Simulation summary

[r2SCAN] Dy2Zn17 (R-3m, #166): real part of the relative permittivity at 633 nm = -0.18, ε2 at 633 nm = 28
[r2SCAN] AuIn3Sn2S8 (R3m): reflectivity for light of wavelength 450 nm = 29 %, reflectivity for light of wavelength 550 nm = 25 %, reflectivity for light of wavelength 633 nm = 29 %, reflectivity for light of wavelength 650 nm = 29 %
[r2SCAN] Rb2AmTa2O7 (I4/mmm, #139): Am 6d PDOS at EF (states/eV/Am atom) = 0.009, Am 5f PDOS at EF (states/eV/Am atom) = 2.33, Ta 5d PDOS at EF (states/eV/Ta atom) = 0.044, O 2p PDOS at EF (states/eV/O atom) = 0.021
[r2SCAN] ZrNi6Zn5 (P2/m, #10): mean Zr Bader volume = 12.4 Å^3, mean Ni Bader volume = 12.8 Å^3, mean Zn Bader volume = 11.8 Å^3
[r2SCAN] Mg2Pt9Bi (P4/mmm, #123): V/N = 15.9 A^3/atom
[r2SCAN+rVV10] NH4HCO3 (Pccn, #56): stiffness coefficient c11 = 23.6 GPa, stiffness coefficient c12 = 17.5 GPa, stiffness coefficient c13 = 15.1 GPa, stiffness coefficient c22 = 46.4 GPa, stiffness coefficient c23 = 23.2 GPa, stiffness coefficient c33 = 68.1 GPa
[r2SCAN shifted to the HSE06 gap] Na2ZrGeS5 (Cmc2_1, #36): index of refraction along a at a wavelength of 589 nm = 2.59, nb(589 nm) = 2.52, c-axis refractive index at 589 nm = 2.45
[r2SCAN] ScZrCoZn (P4mm, #99) (remark: metallic, and in good metals electrons carry most of the heat): B/G = 1.82, longitudinal sound velocity = 5.35 km s⁻¹, shear sound velocity = 3.01 km s⁻¹, vm = 3.35 km s⁻¹, Debye temp. = 386 K, κL,min = 0.94 W m⁻¹ K⁻¹
[r2SCAN] Ca2CrNi3P4 (P-4m2): magnetic moment on the calcium atom = 0.03 Bohr magnetons, magnetic moment on the chromium atom = 2.69 Bohr magnetons
[r2SCAN] Na3AlS3 (P2_1/c, #14): mean Na Bader volume = 10.0 Å^3, mean Al Bader volume = 5.1 Å^3, mean S Bader volume = 39.7 Å^3
[r2SCAN] La2RuRh3P4 (P-4m2, #115): reflectivity for light of wavelength 450 nm = 42 %, reflectivity for light of wavelength 550 nm = 46 %, reflectivity for light of wavelength 633 nm = 46 %, reflectivity for light of wavelength 650 nm = 45 %
[r2SCAN+rVV10] C15H21NO3 (P21): C 2p PDOS per atom integrated over occupied states = 2.8, carbon 2p band centre (filled states only, valence band top at zero) = -5.42 eV, H 1s PDOS per atom integrated over occupied states = 0.7, hydrogen 1s band centre (filled states only, valence band top at zero) = -5.54 eV, O 2p PDOS per atom integrated over occupied states = 4.3, oxygen 2p band centre (filled states only, valence band top at zero) = -4.60 eV
[r2SCAN] NbRuIr2 (P4/mmm, #123): V/N = 14.7 A^3/atom
[r2SCAN] Zr3Mn2Al6 (Pmmn): Zr 4d PDOS at EF (states/eV/Zr atom) = 0.97, Mn 3d PDOS at EF (states/eV/Mn atom) = 0.92, Al 3p PDOS at EF (states/eV/Al atom) = 0.20
[r2SCAN] Zr5PdZn4 (P4/mmm, #123): interband contribution to ε2 at 3 eV = 13, interband contribution to ε2 at 5 eV = 7.9
[r2SCAN] AcZrRuO6 (P312, #149): energy offset ΔE to the next same-spin valence band = 0.01 eV
[HSE06] BaPa4O10 (R-3m, #166): largest sphere-integrated Pa moment magnitude = 0.77 Bohr magnetons
[r2SCAN] Ba5Ga2Bi (I4/mcm, #140): interstitial electron count per f.u. = 0.10
[r2SCAN+rVV10] RbScSnCl6 (P312, #149): VB1–VB2 splitting = 1.44 eV
[r2SCAN] Zn4In2Ga5 (C2/m, #12): bulk resistivity times mean free path along the axis where the product is largest = 14.0 ×10⁻¹⁶ Ω m²
[r2SCAN shifted to the HSE06 gap] Na2UZrN4 (P2/m, #10): refractive index in the long-wavelength limit = 2.57, electronic dielectric constant = 6.62, refractive index at 589 nm = 2.80, optical anisotropy Δn in the long-wavelength limit = 0.622, Δn at 589 nm = 0.785, direct-transition absorption onset at α = 1 × 10⁴ cm⁻¹ = 2.44 eV
[r2SCAN] Mn2FeGe3 (Cmmm, #65): CIE L* = 77, CIE a* = 0.00, b* = 6, chroma C* = 6
[r2SCAN+U+rVV10] Na3Tl3VI8 (R-3m, #166): zz component of the Na electric-field-gradient tensor in its principal axis system = 0.198 ×10²¹ V/m², Na quadrupolar asymmetry parameter ηQ = 0.45, abs(CQ) for Na = 0.499 MHz, frequency of the uppermost Na NQR line = 0.258 MHz, zz component of the Tl electric-field-gradient tensor in its principal axis system = -6.20 ×10²¹ V/m², Tl quadrupolar asymmetry parameter ηQ = 0.73
[r2SCAN] Ta4GaP (P4/mcc, #124): interband contribution to ε2 at 0.5 eV = 67, interband contribution to ε2 at 0.75 eV = 48, interband contribution to ε2 at 1 eV = 33, interband contribution to ε2 at 1.25 eV = 28, interband contribution to ε2 at 1.5 eV = 27, interband contribution to ε2 at 2 eV = 27